Simulation summary

According to rev-vdW-DF2, a freestanding sheet of GeSiO₃ (R3̄) (thickness of 2 layers) has an energy of cleavage of 0.22 J/m2.

At the DFT (LDA) level, a freestanding sheet of ordered AlSe₀.₅S₀.₅ (R3m) (1L nanosheet) shows an energy of cleavage of 0.13 J/m2.

According to rev-vdW-DF2, a sheet of FeC2N2S2 (C2/m) (1 layer) has an energy of cleavage of 0.24 J/m2.

At the PBE+D3(BJ) level, a freestanding sheet of berndtite (tin disulfide) (P3̄m1) (1L nanosheet) shows an energy of cleavage of 0.32 J/m2.

According to PBE+D3(BJ), a freestanding sheet of In₃Ga₃Se₂Te₄ (Cm) (thickness of 2 layers) has an energy of cleavage of 0.31 J/m2.

According to PBE+D3(BJ), a sheet of alpha-SnO (P4/nmm) (3 layers) has an energy of cleavage of 0.58 J/m2.

At the PBE+D3(BJ) level, a freestanding sheet of ordered In₀.₅Ga₀.₅Se (R3m) (1L nanosheet) shows an energy of cleavage of 0.30 J/m2.

According to PBE+D3(BJ), a freestanding sheet of AlIn₃Sb₂Bi₂ (Fmm2) (1L nanosheet) has an energy of cleavage of 0.78 J/m2.

At the PBE+D3(BJ) level, a freestanding sheet of BiSbTe₃ (Cm) (1L nanosheet) shows an energy of cleavage of 0.45 J/m2.

At the rev-vdW-DF2 level, a freestanding sheet of Sc₂Ge₂S₅ (P3̄m1) (thickness of 2 layers) shows an energy of cleavage of 0.29 J/m2.

According to PBE+D3(BJ), a freestanding sheet of InSbTe₃ (R3m) (thickness of 2 layers) has an energy of cleavage of 0.48 J/m2.

According to MACE-MPA-0+D3(BJ) (machine-learned potential), a freestanding sheet of ordered Sb₂S₁.₅Te₁.₅ (Cm) (1L nanosheet) has an energy of cleavage of 0.44 J/m2.

At the PBE+D3(BJ) level, a freestanding sheet of MoCrO₅S (Pm) (1L nanosheet) (remark: doubtful) shows an energy of cleavage of 0.27 J/m2.

At the MACE-MPA-0+D3(BJ) (machine-learned potential) level, a freestanding sheet of Al₂InGaTeSe₃ (Cm) (thickness of 4 layers) shows an energy of cleavage of 0.26 J/m2.

At the r2SCAN+D3(BJ) level, a freestanding sheet of Janus SnSSe (thickness of 2 layers) shows an energy of cleavage of 0.30 J/m2.

According to PBE+D3(BJ), a freestanding sheet of 2H-lead iodide (1L nanosheet) has an energy of cleavage of 0.20 J/m2.